DFT results

According to PBE+D3(BJ)-ATM, GaN (gallium nitride) has a computed band gap of 1.83 eV. When it is measured, the band gap is 3.45 eV (hexagonal).

At the SevenNet-l3i5 (machine-learned potential) level, ScInO₃ in #161 shows a formation energy of -2.52 eV/atom.

At the DFT (PBEsol) level, Sc₂InAl₃Mg₃O₁₂ in #8 shows a mean electron effective mass of 0.40 m_e.

According to DFT (PBEsol), Mg₂CdCaS₄ in #8 has a formation energy of -1.31 eV/atom.

At the r2SCAN meta-GGA level, a free-standing 2D crystal of ordered InSe₀.₅S₀.₅ shows a computed smallest direct gap of 2.127 eV.

At the DFT (PBEsol) level, Pt₂Ge in #194 shows a density of states within about 0.2 eV of the Fermi level of 0.529 states/eV per atom.

According to SCAN, FeCo₂Ni in #123 has a net magnetic moment of 1.78 μB/atom.

At the MACE-MPA-0 (machine-learned potential) level, In₄Ga₃BN₈ in #6 shows a lowest optical phonon at the zone centre (negative if imaginary) of -466.9 cm⁻¹.

At the DFT (PBEsol) level, AgNO₃ (silver nitrate) in #161 (+2% [0001] uniaxial strain) shows an energy relative to the unstrained cell of 0.142 meV/atom and a uniaxial stress, positive in tension of 0.382 GPa.

At the r2SCAN+SOC level, Nb3S4 in P63/m shows a density of states within about 0.4 eV of the Fermi level of 0.432 states/eV per atom.

At the PET-OMat-S (machine-learned potential) level, MnNiPI in #156 shows a lowest optical phonon at the zone centre (negative if imaginary) of 34.77 cm⁻¹.

At the TPSS level, Mg (magnesium) in #225 shows a density of states within about 0.2 eV of the Fermi level of 0.470 states/eV per atom.

At the DFT (PBEsol) level, half-Heusler yttrium platinum antimonide (+2% isotropic strain within the (001) plane) (remark: without LO-TO splitting) shows a highest zone-center phonon frequency of 187 cm-1.

According to revPBE, CuSe (copper(II) selenide) in #129 (remark: doubtful: it includes the strain energy of another functional's geometry) has a formation energy of -0.01 eV/atom. When CuSe (P63/mmc) is measured, the formation enthalpy is -39.5 kJ/mol, or -0.205 eV/atom (298 K).

At the DFT (PBE) level, WMoCuAl₅ in #123 (-0.8% isotropic strain within the (001) plane) (remark: doubtful) shows a strain normal to the (001) plane of 0.289 %.

According to DFT-LDA, NiPd in #166 has a density of states within about 0.2 eV of the Fermi level of 1.633 states/eV per atom, a mean Fermi velocity of 2.932 10⁵ m/s, a spin polarisation near the Fermi level of -70.89 % and a largest spin moment on one atom of 0.757 μB.